Simulation summary

According to r²SCAN+rVV10, rhombohedral TlYZr3S8 (R-3m) has a modulus of rigidity of 20 GPa and a Young's modulus of elasticity of 48 GPa.

At the r²SCAN+U level, monoclinic MnMo2O4 (P2/m) shows a V/N of 12.3 Å³/atom.

According to HSE06+D3, cubic perovskite AgNiF3 has a V/N of 12.3 Å³/atom.

According to DFT (r2SCAN), monoclinic LaB3O6 (Cc) has a formation energy per atom of -2.92 eV atom⁻¹.

According to DFT (r2SCAN), Rb2TeO4 (I-4) has a V/N of 25.6 Å³/atom.

According to r²SCAN+U, Cs3CrO4 (Pnma) (remark: the magnetic order is undecided) has a maximum magnetic moment on an individual atom of 0.77 μB, a magnetization of 0.06 T and a lowest energy among non-FM spin configurations, referenced to FM of 0.0 meV per magnetic atom.

At the r²SCAN+rVV10 level, orthorhombic YPS (Pnma) shows a modulus of rigidity of 58 GPa and a Young's modulus of elasticity of 144 GPa.

At the BEEF-vdW level, rhombohedral LiPdF3 (R3c) shows a calculated min. direct gap of 1.37 eV.

According to r²SCAN+rVV10, monoclinic Ta3Ni2Te4 (P2/m) has a ρ_calc of 9.77 g/cm^3, a cohesion energy of 5.29 eV atom⁻¹ and a DOS at the Fermi level of 0.525 per eV per atom.

According to r²SCAN+D4, monoclinic PCl9 (C2) has a net spin moment of 0.00 μB/atom.

At the DFT-PBEsol level, K2CoH7 (Imm2) shows a ρ_calc of 1.85 g/cm^3.

According to a learned potential, on a structure that the potential relaxed and DFT didn't, orthorhombic NdO5H7 (P212121) has a volume after relaxation with a machine-learning interatomic potential instead of DFT of 8.31 Å³/atom, a formation energy from a machine-learning potential on its own relaxed structure without DFT relaxation of -1.641 eV atom⁻¹ and a ML-potential decomposition energy (negative if stable, structure relaxed by the potential and not by DFT) of 23 meV atom⁻¹.

According to r²SCAN+U, monoclinic KMoF4 (P21/c) has a V/N of 15.7 Å³/atom.

At the r²SCAN+rVV10 level, trigonal KLi3S2 (P-3m1) shows a net spin moment of 0.00 μB/atom.

According to r²SCAN+rVV10, tetragonal Cs2FeCl6 (I4/mmm) has an energy cost of Cl2 loss of 0.64 eV per molecule and a first-stage gravimetric Cl2 release capacity of 6.6 %.

At the DFT (r2SCAN) level, K3Cu3P2 (R-3m) shows a ρ_calc of 3.32 g/cm^3, an energy relative to competing phases of -48 meV atom⁻¹ and a cohesion energy of 3.04 eV atom⁻¹.

At the r²SCANh level, CuPt-ordered GaAlAs2 (R3m) shows a formation energy per atom of -0.57 eV atom⁻¹.

According to DFT (r2SCAN), K5Ag3F12 (P-1) has a ρ_calc of 3.67 g/cm^3, an energy relative to competing phases of -2 meV atom⁻¹, a cohesion energy of 3.37 eV atom⁻¹ and a DOS at the Fermi level of 0.19 per eV per atom.

According to r²SCAN+rVV10, tetragonal CuCl2 (I-42d) has a ρ_calc of 3.25 g/cm^3, an energy relative to competing phases of 103 meV atom⁻¹ and a cohesion energy of 2.95 eV atom⁻¹. Experiment gives CuCl2 (C2/m) a cohesive energy of 2.85 eV per atom (heats of formation). Experiment gives CuCl2 (phase not stated) a density of 3.4 g/cm³ (monoclinic crystals).

According to DFT-PBE, tetragonal NbRh (P4/mmm) has a modulus of rigidity of 80.1 GPa and a Young's modulus of elasticity of 215 GPa.

According to r²SCAN+rVV10, LiAu3S2 (Ibam) has a ρ_calc of 8.81 g/cm^3 and a cohesion energy of 3.62 eV atom⁻¹.

According to DFT (r2SCAN), monoclinic U5ON3 (P21/m) (remark: the magnetic order is undecided) has a maximum magnetic moment on an individual atom of 1.82 μB, a magnetization of 0.00 T, a spin polarization ratio at the Fermi energy (absolute value) of 0.0 % and a lowest energy among non-FM spin configurations, referenced to FM of -8 meV per magnetic atom.

According to hybrid DFT (HSE06), trigonal Ac2O2Te (P-3m1) has a calculated min. direct gap of 2.06 eV.

At the DFT-PBE level, monoclinic BiTh2O5 (C2/m) shows a calculated E_g of 0.00 eV.

According to DFT (r2SCAN), orthorhombic ScPd2CuAu6 (Cmmm) has a modulus of rigidity of 34 GPa and a Young's modulus of elasticity of 94 GPa.

At the r²SCAN+rVV10 level, tetragonal AgMn2InTe4 (I-42m) shows a maximum magnetic moment on an individual atom of 4.32 μB, a magnetization of 0.00 T and a lowest energy among non-FM spin configurations, referenced to FM of -67 meV per magnetic atom.

At the r²SCAN+rVV10 level, orthorhombic RbCu2Cl3 (Cmcm) shows a V/N of 23.6 Å³/atom.

According to DFT (r2SCAN), monoclinic La3AuO6 (P2/m) has a net spin moment of 0.00 μB/atom.

At the DFT (r2SCAN) level, monoclinic NaReO3 (P21/c) shows a V/N of 10.9 Å³/atom.

According to a learned potential, on a structure that the potential relaxed and DFT didn't, Sc3Fe5B2 (P4/mbm) has a volume after relaxation with a machine-learning interatomic potential instead of DFT of 12.62 Å³/atom, a formation energy from a machine-learning potential on its own relaxed structure without DFT relaxation of -0.206 eV atom⁻¹ and a ML-potential decomposition energy (negative if stable, structure relaxed by the potential and not by DFT) of 184 meV atom⁻¹.

According to r²SCAN linear response, Monte Carlo, triclinic Tl4Cu2Fe4O9 (P-1) (transition: Néel) has an antiferromagnetic ordering temperature T_N from linear-response exchange parameters of 726 K.

At the r²SCAN+rVV10 level, monoclinic NaPt2AlO6 (C2/m) shows a net spin moment of 0.00 μB/atom.